DFT results

Calculations on NiRuO₃(OH) (No. 6) with r2SCAN+U yield a formation energy from the elements of -1.19 eV/atom.
With r²SCAN, we obtain for LaHf4Mo2 (P4/nmm) a formation energy from the elements of 0.08 eV/atom.
Calculations on Sc₃Zr₃Si₂P₄S₂₄Cl (No. 1) with r2SCAN+rVV10 yield a formation energy from the elements of -1.12 eV/atom.
Calculations on ZrTiVMn₃(202̄3) (No. 186) (treated as non-magnetic) with PBEsol yield a surface energy γ of 2.98 J/m^2.
Calculations on Ti₃W₄B₈ (No. 71) with r²SCAN yield an incompressibility of 301 GPa.
Calculations on BaPd₅Bi₃ (No. 63) with r²SCAN yield an average volume per atom of 23.4 Å³/atom.
Calculations on GeReO₄ (No. 65) with r²SCAN yield a formation energy from the elements of -1.62 eV/atom.
Calculations on BiSbF (No. 12) with r2SCAN+rVV10 yield an average volume per atom of 30.1 Å³/atom.
Calculations on SrMnGeO₅ (No. 64) with r2SCAN+U yield a formation energy from the elements of -2.33 eV/atom.
Calculations on KNb6Te8 (P-3) with r2SCAN+rVV10 yield an average volume per atom of 24.8 Å³/atom.
With r²SCAN, we obtain for AgGeF₃ (No. 12) a formation energy from the elements of -1.91 eV/atom.
With r²SCAN, we obtain for Mg2Ta2O5 (P-1) an average volume per atom of 11.4 Å³/atom.
Calculations on Ba₂NiRuTe₆ (No. 4) with r²SCAN yield a computed band gap Eg of 0.00 eV.
Calculations on Ti₃Pt₅ (No. 72) with r²SCAN yield a density of 15.10 g cm⁻³, a cohesive energy of the solid of 6.33 eV/atom and a DOS at EF of 0.567 per eV per atom.
Calculations on BiGaO₃ (No. 161) with DD-r2SCANH with spin-orbit coupling yield a computed band gap Eg of 4.39 eV.
With r²SCAN, we obtain for Al₄Si₁₃ (No. 160) (treated as non-magnetic) a formation energy from the elements of 0.18 eV/atom.
Calculations on PtGaSi₂ (No. 166) with r²SCAN yield an average volume per atom of 17.9 Å³/atom.
With r2SCAN+U, we obtain for PrCuO3 (Pnma) (no spin) a density of 6.69 g cm⁻³.
Calculations on C₃₀H₁₀O₂N₁₀S₁₂(001) (No. 2) with r2SCAN+rVV10 yield an ionization energy of 5.95 eV.
With r²SCAN, we obtain for Mn₃Ir₈PtB₄ (No. 160) a net magnetization of 0.00 μ_B/atom.
Calculations on Cs₂CuO₃ (No. 63) with r²SCAN yield a formation energy from the elements of -0.94 eV/atom.
Calculations on SnVO4 (Cmmm) with r2SCAN+U yield an average volume per atom of 10.9 Å³/atom.
With PBEsol+DMFT at 600 K with U = 4.5 eV and a fixed double counting, we obtain for V₂Pd₄Au₃ (No. 71) (u: 4.5, double counting: fixed, bands: pbesol, kelvin: 600) a smaller of the magnetic-ion shares of the valence and conduction band edge states in DMFT, taken as 0 when no gap exists or a wide band sets it of 0.00 %.
With r²SCAN, we obtain for Mn₇C (No. 63) an average volume per atom of 12.4 Å³/atom.